Computed values

Compound & Space group & System & Functional & Remark & Result \\
\hline
Ir & Fm$\bar{3}$m & Ir-site Ge impurity at the edge dislocation (b = 1/2⟨110⟩), slip vector 1/2⟨110⟩ on (111), line sense along ⟨112⟩, one defect per 9.4 Å of dislocation length & RPBE on PBEsol geometries & the same calculation in r2SCAN missed its lab check in other metals & dislocation binding energy E$_b$ (E$_b$ > 0 means attraction) 0.93 eV \\
W & Im-3m & interstitial N at the 1/2⟨111⟩ screw dislocation, Burgers vector 1/2⟨111⟩, line along ⟨111⟩, one defect per 8.2 Å of line & r2SCAN on PBEsol geometries & this method missed its lab check & dislocation binding energy E$_b$ (E$_b$ > 0 means attraction) 1.74 eV \\
Si & Fd$\bar{3}$m & Co dopant on the Si lattice site at the positive (interstitial) Frank partial, Burgers vector 1/3⟨111⟩, line along ⟨110⟩, fault plane (111), core structure: 5/7 ring, with every atom fourfold, one defect per 15.4 Å of line & dielectric-dependent r2SCAN hybrid on r2SCAN geometries & the same calculation in r2SCAN missed its lab check & defect–dislocation binding energy at midgap E$_F$, q = 0 at the core and q = -1 in the bulk, positive for attraction 1.47 eV \\
Ru & P6$_3$/mmc & substitutional Mg on the Ru site at a prismatic ⟨a⟩ edge dislocation, Burgers vector b = 1/3⟨11-20⟩, dislocation line ∥ [0001], glide plane (1$\bar{1}$00), defect spacing along the line 8.5 Å & r2SCAN on PBEsol geometries & this method missed its lab check in other metals & dislocation binding energy E$_b$ (E$_b$ > 0 means attraction) 1.88 eV \\
InP & F-43m & Be on In's site at the In core of the 90° Shockley partial, Burgers vector 1/6⟨112⟩, line along ⟨110⟩, glide plane (111), core structure: glide set, with the double-period reconstruction, one defect per 16.7 Å of line & r²SCAN & this method missed its lab check in Si; includes the potential of a charged line, which depends on the cell & defect–dislocation binding energy at E$_F$ = E$_V$ + 0.54 eV, positive for attraction 0.88 eV; defect–dislocation binding energy at E$_F$ = E$_V$ + 1.03 eV, positive for attraction -0.07 eV \\
Mo & Im$\bar{3}$m & Mo-site Sc impurity at the edge dislocation (b = 1/2⟨111⟩), slip vector 1/2⟨111⟩ on (110), line sense along ⟨112⟩, one defect per 7.7 Å of dislocation length & r2SCAN on PBEsol geometries & this method missed its lab check in other metals & dislocation binding energy E$_b$ (E$_b$ > 0 means attraction) 0.90 eV \\
SiC & P6$_3$mc & substitutional N on the C site at a pure-edge threading dislocation (b = a), 4H, Burgers vector b = 1/3⟨11-20⟩, dislocation line ∥ [0001], (1$\bar{1}$00) glide plane, most stable core found, one defect every 10.1 Å along the dislocation & HSE06 on r2SCAN geometries & the same calculation in r2SCAN missed its lab check in Si; may not be converged with the cell's size; a better reconstructed core would probably bind less & defect–dislocation binding energy at E$_F$ = E$_V$ + 0.97 eV, positive for attraction 1.61 eV; defect–dislocation binding energy at E$_F$ = E$_V$ + 1.89 eV, positive for attraction 2.69 eV \\
Cu & Fm$\bar{3}$m & Cu-site In impurity at the 60° dislocation (b = 1/2⟨110⟩), slip vector 1/2⟨110⟩ on (111), line sense along ⟨110⟩, one defect per 7.6 Å of dislocation length & PBEsol & the same calculation in r2SCAN missed its lab check & dislocation binding energy E$_b$ (E$_b$ > 0 means attraction) 0.44 eV \\